Calculated properties

At the ωB97M-V//r2SCAN+rVV10 level, SiCl4 on hydroxylated wurtzite ZnO(0001) (5.6 bridging OH/nm²) (molecular adsorption, coverage 0.92 nm⁻²) (remark: not checked against measurements; the slab has an unscreened polarization field; at best metastable, as a reacted form is lower in r2SCAN+rVV10; a bond of the surface opens) shows an adsorption energy (negative if bound) of -1.85 eV.
According to r2SCAN on r2SCAN+rVV10 geometries, the reaction B-O + H2 → B-H + H-O of one molecule with one B-O bond in BPSG oxide with atomic ratios B/Si = 3/14 and P/Si = 2/14 (simulation cell Si28B6P4O75) (local geometry of one site picked for a low-energy final state: 1.36 Å bond from the attacked B (3 O ligands) to the leaving O (bound to 1 B and 1 Si, 149° apart)) (remark: barely checked against measurements; the glass is a bond-switching model; probably about 0.2 eV too low, to judge by coupled cluster on molecules) has a transition-state energy (relative to the free gas and the empty glass) of 2.16 eV and an activation barrier (from the molecule's lowest state beside the bond) of 2.17 eV.
According to rev-vdW-DF2 on r2SCAN+rVV10 geometries, isolated Ni atom on free-standing monolayer 1H-MoS2 with one Re-for-Mo substitution (remark: not checked against measurements) has a barrier to pass through the sheet from where it lands of 2.98 eV.
According to rev-vdW-DF2, CH3CH(CH3)N adsorbed on Cu(111) (remark: this method missed its lab check) has a formation energy (against CH4(g), NH3(g) and H2(g)) of 2.38 eV.
According to B3LYP-D4/C-PCM, the first intermediate (IM1) of the aqueous Si(OSiH3)3-OSiH3 + H3PO4 reaction (Si–O cleavage, SiO2 cluster model) (3 further explicit waters, etchant at 1 mol/L, associative path; at this point: adduct) has a Si-O distance (bond to the leaving group) of 1.693 Å.
According to one-shot HSE06 on r2SCAN+rVV10 orbitals and geometries, a free-standing (100) slab of nonpolar orthorhombic (Pbcn) ZrO2 with 6 cation layers (indices based on a 5.0 × 5.6 × 5.2 Å unit cell, +1.5% in-plane biaxial strain, no adsorbates) (remark: not checked against measurements; the Pbcn crystal isn't quite a minimum; the k-mesh can miss a band edge) has an ionisation energy (mean of both faces) of 8.33 eV, an electron affinity (mean of both faces) of 2.59 eV and a computed band gap (counting any surface states) of 5.74 eV.
At the RPA+rSE@PBEsol//r2SCAN+rVV10 level, AlCl3 on amorphous SiO2 bearing 4.1 nm⁻² F (molecular adsorption, coverage 0.69 nm⁻²) (remark: not checked against measurements; one small patch, and a learned potential made the glass; counts from the monomer, though the vapour can be largely dimers; the surface is metastable, as it has a lower form) shows an adsorption energy (negative if bound) of -0.82 eV.
According to r2SCAN-D4/SMD//B3LYP-D4, the aqueous cleavage of the Si-N bond of SiH(NH2)2-NHSiH3 (a cluster model of hydrogen-rich nitride or polysilazane) by water (helped by H3PO4) (3 further explicit waters, etchant at 1 mol/L, associative path) (remark: this method missed its lab check) has a Gibbs energy of the product complex relative to the separated reactants (25 °C) of -107.9 kJ/mol.
According to r2SCAN + Boltzmann transport with a constant mean free path, AuNa2 (I4/mcm) (at the r2SCAN equilibrium geometry) (remark: not checked against measurements) has a transverse orbital magnetoresistance Δρ/ρ (averaged over three axes, with field times mean free path at 100 T nm) of 2.2 %, a transverse orbital magnetoresistance Δρ/ρ (averaged over three axes, with field times mean free path at 1000 T nm) of 49 %, a longitudinal orbital magnetoresistance Δρ/ρ (averaged over three axes, with field times mean free path at 100 T nm) of 1.2 % and a longitudinal orbital magnetoresistance Δρ/ρ (averaged over three axes, with field times mean free path at 1000 T nm) of 16 %.
According to r2SCAN meta-GGA, a H–As defect pair (H_i–As_N) in gallium nitride (charge +1, Cs symmetry, local vibrational mode: the highest of 4, mainly a stretch of N-H) has an isotope shift of the harmonic wavenumber (D in place of the defect's H) of -846.0 cm-1, a harmonic H/D wavenumber ratio (D in place of the defect's H) of 1.369 and an isotope shift of the harmonic wavenumber (¹⁵N in place of ¹⁴N at an N 1.03 Å from the defect's H) of -6.7 cm-1.
According to BEEF-vdW on rescaled rev-vdW-DF2 geometries, a single W dopant replacing a host atom 4.6 Å under the Mo(100) surface (remark: the same calculation in rev-vdW-DF2 missed its lab check on pure metals) has a substitution energy (W taken from solid W, Mo returned to solid Mo) of 0.02 eV.
According to r2SCAN-D4//PBE0-D3(BJ), gaseous ReBr3 has an energy of the triplet relative to the quintet of 33.1 kJ/mol and an energy of the broken-symmetry singlet relative to the quintet of 49.1 kJ/mol.